When the electron-induced loss of a singly charged chlorine cation from gas-phase (SiCl₃)₂O leaving neutral SiCl₃OSiCl₂ and 2 free electrons (parent molecule: hexachlorodisiloxane) is calculated with r2SCAN-D4//ωB97X-D3(BJ) (remark: not checked against measurements), the thermochemical threshold at 0 K is 17.71 eV.

When the reaction O-H* + HfCp2Me2 → O-Hf(C5H5)Me2* + CpH (HfCp2Me2 = bis(cyclopentadienyl)dimethylhafnium) on a-SiO₂ with a surface OH coverage of 4.1 per nm² (cell footprint 1.45 nm², gas pressure set to 10 Pa) is calculated with transition-state theory on r2SCAN+rVV10 (remark: this method missed its lab check on sticking probabilities; one patch of a glass that a learned potential made; the saddle may be that of another motion; the slab has a lower form; with estimated vibrations), the log10(ν / s⁻¹) of the reaction out of the adsorbed state at 250 °C is 12.4 and the log10 of the rate constant from the adsorbed state in s⁻¹ at 250 °C is -2.3.

We ran optB88-vdW//rev-vdW-DF2 on MoO₂(CH₃)I* dissociation into MoO₂I* and CH₃* on Mo(321) (remark: this method puts whole depositions too far uphill) and found that its reaction energy with each species adsorbed separately is -0.25 eV.

When atomic Ni adsorbed on Al/Ni-terminated NiAl(110) precovered with 12.8 Al per nm² (supercell area of 0.94 nm²) is calculated with r2SCAN+rVV10//rev-vdW-DF2 (remark: the same calculation in rev-vdW-DF2 missed its lab check on clean surfaces), the ΔE_form vs. Ni(s) is -1.17 eV and the change in adsorption energy relative to the clean surface (positive = weaker binding) is -2.37 eV.